Formula & Symmetry & System & Theory & Remark & Hole mass (harmonic mean over directions) [m_e] \\
\hline
Na2Ba6BiSbO12 & R-3 & - & PBEsol & - & 2.263 \\
CuI & P3m1 & nanosheet, 2 layers thick & PBE+D3(BJ) & - & 0.503 \\
HfSn2S5Se & Cm & - & LDA & doubtful: the gap is so narrow that the bands may be inverted & 0.389 \\
Sb2Te3 & R-3m & nanosheet, 3 layers thick & revPBE+D3(BJ) & doubtful: the gap is so narrow that the bands may be inverted & 0.214 \\